Computed values

Within r2SCAN+D3(BJ), a neutral Ga vacancy (site 1 of 6) in InGa6As7 [R3m] (42-atom cell) is found to have a net spin magnetisation per cell of 0.910 μ_B and a maximum spin magnetic moment on a single atom of 0.177 μ_B.

The neutral Mg vacancy (Vac_Mg) (site 3 of 3) in Mg5VO6 [C2/m, monoclinic] (supercell of 36 atoms) was studied in r2SCAN, where its net spin magnetisation per cell equals 7 μ_B and its maximum spin magnetic moment on a single atom equals 1.973 μ_B.

Within r2SCAN, the neutral Y vacancy (VY) (site 2 of 3) in Y3Sc2InN6 [P4mm, tetragonal] (supercell of 48 atoms) (remark: doubtful: the moment doesn't fit the electron count, so bands are partly filled on this k-mesh) is found to have a net spin magnetisation per cell of 2.482 μ_B and a maximum spin magnetic moment on a single atom of 0.403 μ_B.

Within r2SCAN, the neutral Br vacancy (VBr) in a sheet of RhPoBr (supercell of 36 atoms) is found to have a net spin magnetisation per cell of 1 μ_B and a maximum spin magnetic moment on a single atom of 0.117 μ_B.

Within optB88-vdW, a neutral Ag-on-Al antisite (AgAl) in AgAuAl2O4 [P-6m2, hexagonal] (supercell of 32 atoms) is found to have a net spin magnetisation per cell of 0.060 μ_B and a maximum spin magnetic moment on a single atom of 0.022 μ_B.

Within r2SCAN, Ta incorporated on the Pb sublattice (TaPb) in galena (lead sulphide) [Fm-3m, cubic] (1 out of 16) (remark: doubtful: the moment doesn't fit the electron count, so bands are partly filled on this k-mesh) is found to have a net spin magnetisation per cell of 1.309 μ_B and a maximum spin magnetic moment on a single atom of 0.853 μ_B.

Within PBEsol, the neutral Cs vacancy (VCs) in caesium hydride (CsH) [P-6m2, hexagonal] (supercell of 36 atoms) (remark: doubtful) is found to have a net spin magnetisation per cell of 0.275 μ_B and a maximum spin magnetic moment on a single atom of 0.007 μ_B.

V substituting for Si in CuSiO3 [Pmma] (1 in 8) was studied in LC-ωPBE (remark: not the ground state; doubtful), where its net spin magnetisation per cell equals 7 μ_B and its maximum spin magnetic moment on a single atom equals 0.793 μ_B.

Within TASK, N incorporated on the O sublattice (NO) (4-fold site) in yttrium zirconate (Y2Zr2O7) [C2/m, monoclinic] (1 out of 21) is found to have a net spin magnetisation per cell of 0.991 μ_B and a maximum spin magnetic moment on a single atom of 0.587 μ_B.

A neutral Li interstitial defect (Li_i) in Ga5Al2P7 [R3m, rhombohedral] (supercell of 42 atoms) was studied in PBEsol (remark: doubtful), where its net spin magnetisation per cell equals 0.001 μ_B and its maximum spin magnetic moment on a single atom equals 0.000 μ_B.

Within vdW-DF2, Hg incorporated on the Al sublattice (HgAl) in delafossite silver aluminum oxide [R-3m, rhombohedral] (1 out of 7) is found to have a net spin magnetisation per cell of 0.999 μ_B and a maximum spin magnetic moment on a single atom of 0.137 μ_B.

Pb incorporated on the W sublattice (PbW) in 2H-tungsten disulphide (1 out of 8) was studied in DD-r2SCANH (remark: doubtful: the moment doesn't fit the electron count, so bands are partly filled on this k-mesh), where its net spin magnetisation per cell equals 1 μ_B and its maximum spin magnetic moment on a single atom equals 0.212 μ_B.

Within PBEsol, Mn incorporated on the Pb sublattice (MnPb) in rock salt lead(II) telluride (1 out of 16) is found to have a net spin magnetisation per cell of 5 μ_B and a maximum spin magnetic moment on a single atom of 4.415 μ_B.

Within mBJ, In incorporated on the Ge sublattice (InGe) in Sr3GeO5 [I4/mcm, tetragonal] (1 out of 4) is found to have a net spin magnetisation per cell of 1 μ_B and a maximum spin magnetic moment on a single atom of 0.241 μ_B.

Ru incorporated on the Ga sublattice (RuGa) in delafossite copper(I) gallium oxide (14.3% Ru substitution) was studied in LDA+U, where its net spin magnetisation per cell equals 1 μ_B and its maximum spin magnetic moment on a single atom equals 0.752 μ_B.

A neutral N vacancy (site 2 of 2) in NaAgN2O4 [Fdd2] (32-atom cell) was studied in PBEsol, where its net spin magnetisation per cell equals 1 μ_B and its maximum spin magnetic moment on a single atom equals 0.373 μ_B.

Within PBEsol, Mg incorporated on the In sublattice (MgIn) in InAl4AsSb4 [R3m, rhombohedral] (1 out of 4) (remark: doubtful: the moment doesn't fit the electron count, so bands are partly filled on this k-mesh) is found to have a net spin magnetisation per cell of 0.555 μ_B and a maximum spin magnetic moment on a single atom of 0.063 μ_B.

Within PBEsol, Gd incorporated on the Ti sublattice (GdTi) in LiNbO3-type zinc metatitanate [R3c, rhombohedral] (1 out of 8) is found to have a net spin magnetisation per cell of 6.048 μ_B and a maximum spin magnetic moment on a single atom of 6.656 μ_B.

Si incorporated on the In sublattice (SiIn) in monoclinic indium orthoniobate (1 out of 4) was studied in r2SCAN, where its net spin magnetisation per cell equals 1 μ_B and its maximum spin magnetic moment on a single atom equals 0.395 μ_B.

Within TASK, Sn substituting for V (4-fold site) in K3V5O14 [P31m] (1 in 10) is found to have a net spin magnetisation per cell of 1 μ_B and a maximum spin magnetic moment on a single atom of 0.186 μ_B.

Sb incorporated on the Zn sublattice (SbZn) (site 1 of 8) in Zn2STe [P3m1, trigonal] (1 out of 24) was studied in r2SCAN+D3(BJ)-ATM, where its net spin magnetisation per cell equals 1 μ_B and its maximum spin magnetic moment on a single atom equals 0.334 μ_B.

Bi incorporated on the Te sublattice (BiTe) (site 1 of 3) in Mo4S5Te3 [Pm, monoclinic] (1 out of 6) was studied in rVV10 (remark: doubtful: the moment doesn't fit the electron count, so bands are partly filled on this k-mesh), where its net spin magnetisation per cell equals 0.875 μ_B and its maximum spin magnetic moment on a single atom equals 0.201 μ_B.

Within PBEsol, a neutral Cd vacancy in MgCd2Se3 [Imm2] (30-atom cell) (remark: doubtful) is found to have a net spin magnetisation per cell of 0.203 μ_B and a maximum spin magnetic moment on a single atom of 0.036 μ_B.

P substituting for As in H2CuFe2As2O10 [P-1] (1 in 4) was studied in AK13 (remark: not the ground state), where its net spin magnetisation per cell equals 22 μ_B and its maximum spin magnetic moment on a single atom equals 4.171 μ_B.